Q: What does optB88-vdW//rev-vdW-DF2 give for the reaction Ti(N(CH3)2)2Cl2* → Ti(CH3NCH2)(N(CH3)2)Cl2* + H* on Si-terminated C54-TiSi2(111) precovered with 8.8 Cl per nm² (1.36 nm² cell) (remark: the same calculation in rev-vdW-DF2 missed its lab check on clean surfaces' barriers; the barrier may be too high, as the path starts above the reactants' lowest state; the surface itself rearranges; counts from the reactant's rearranged layer; the top may be too high, as its layer is in a higher form than the reactant's; the search may have missed a lower arrangement of the layer; may include a further rebuilding of the surface)?
A: The ETS − E(gas-phase reactant) is 0.72 eV.

Q: What does RPBE//rev-vdW-DF2 give for the reaction SiH3CH3* → SiH2CH3* + H* on Si-terminated IrSi(011) (axes b < a < c) precovered with 2.5 CH2CHCH2 per nm² (in-plane cell area 1.57 nm²) (remark: any barrier to entering the layer is left out)?
A: The ETS − E(gas-phase reactant) is 1.05 eV.